First-principles data

We ran r2SCAN on Sc2GeTe4(100) surface (I-4m2) (8.7 Å thick film) and found that its VBM depth below vacuum is 4.9 eV.
We ran mBEEF on a film, in (11-20) orientation, of Y2AsSb (thickness ≈ 8 Å, indices referred to the ordered cell) and found that its VBM depth below vacuum is 4.0 eV.
When the (001) surface of SrH4N2 (I41/amd) (5.5 Å film) is calculated with PBEsol, the VBM depth below vacuum is 3.8 eV.
We ran r2SCAN on a two-dimensional structure of SrGe2As2 (R-3m) (thickness 1 layer) and found that its VBM depth below vacuum is 4.6 eV.
We ran r2SCAN+D3(BJ) on a two-dimensional structure of SnPtSSe3 (Cm) (2 layers thick) (remark: doubtful) and found that its VBM depth below vacuum is 6.0 eV.
When Ca2BiF(001) surface (P2_1/c) (10.3 Å thick film) is calculated with HISS, the VBM depth below vacuum is 4.5 eV.
When a two-dimensional structure of Hf2ZrS2Se4 (C2/m) (2 layers thick) is calculated with vdW-DF-C09, the VBM depth below vacuum is 5.8 eV.
When ScTaCo2Bi2(100) surface (Pmn2_1) (4.3 Å thick film) is calculated with LDA, the VBM depth below vacuum is 4.3 eV.
We ran PBEsol on KNaCdSnS4(100) surface (I-4) (10.5 Å thick film) and found that its VBM depth below vacuum is 6.1 eV.
When the (010) surface of Y4N2S2Se (C2/m) (3.8 Å film) is calculated with HISS, the VBM depth below vacuum is 6.4 eV.
We ran WC on a two-dimensional structure of VPtSe4 (remark: doubtful) and found that its VBM depth below vacuum is 4.9 eV.
When ZnBi2O6(10-10) surface (P-31m) (9.5 Å thick film) is calculated with optPBE-vdW, the VBM depth below vacuum is 7.0 eV.
When Zr2N2O(100) surface (I4/mmm) (6.0 Å thick film) is calculated with HISS, the VBM depth below vacuum is 5.6 eV.
We ran LAK on delta-LiAlO2(110) surface (6.9 Å thick film) and found that its VBM depth below vacuum is 5.9 eV.
When a sheet of LaH2Cl is calculated with r2SCAN+D3(BJ), the VBM depth below vacuum is 6.5 eV.
When the (100) surface of Tl2ZnSnSe4 (I-42m) (12.0 Å film) is calculated with HSE06, the VBM depth below vacuum is 6.2 eV.
When a two-dimensional structure of ScBr3 (R-3) (4 layers thick) is calculated with HSE12, the VBM depth below vacuum is 8.2 eV.
When a film, in (100) orientation, of AgAlO2 (approx. thickness 11 Å, Au instead of the outermost Ag) is calculated with HSE06, the VBM depth below vacuum is 6.8 eV.
We ran SCAN+rVV10 on Ga2Al2NP3(11-20) surface (P3m1) (5.5 Å thick film) and found that its VBM depth below vacuum is 5.8 eV.
When VNbO4(100) surface (P-42_1m) (4.7 Å thick film) is calculated with r2SCAN, the VBM depth below vacuum is 5.7 eV.
We ran EV93 on a two-dimensional structure of HfSSe and found that its VBM depth below vacuum is 5.6 eV.
When CuAlSSe(010) surface (Cc) (11.5 Å thick film) is calculated with HISS, the VBM depth below vacuum is 6.7 eV.
We ran HSEsol on SnHgS2(10-10) surface (P-3m1) (12.6 Å thick film) and found that its VBM depth below vacuum is 5.6 eV.
When Ba2Sr2P2O(100) surface (I4/mmm) (4.8 Å thick film) is calculated with HSE06, the VBM depth below vacuum is 2.5 eV.
When KGaH2(001) surface (Cmcm) (4.5 Å thick film) is calculated with HISS, the VBM depth below vacuum is 3.5 eV.
When Li3Tl2Br5(010) surface (C2/m) (4.2 Å thick film) is calculated with GAM, the VBM depth below vacuum is 6.4 eV.
When double perovskite Ca2FeReO6(010) surface (5.5 Å thick film) is calculated with LDA, the VBM depth below vacuum is 4.7 eV.
When AgBi3O4Br2(110) surface (Amm2) (5.9 Å thick film) is calculated with vdW-DF2, the VBM depth below vacuum is 5.3 eV.
When a two-dimensional structure of Cu2SnBr6 is calculated with PBEsol, the VBM depth below vacuum is 5.8 eV.
When Ca2Nb2O7(110) surface (C2/m) (10.9 Å thick film) is calculated with PBEsol, the VBM depth below vacuum is 6.7 eV.
When CaYAgS3(100) surface (P2_1/m) (21.9 Å thick film) is calculated with r2SCAN+SOC, the VBM depth below vacuum is 5.6 eV.
When Li3AcBi2(11-20) surface (P-3m1) (7.1 Å thick film) is calculated with HSE06, the VBM depth below vacuum is 4.2 eV.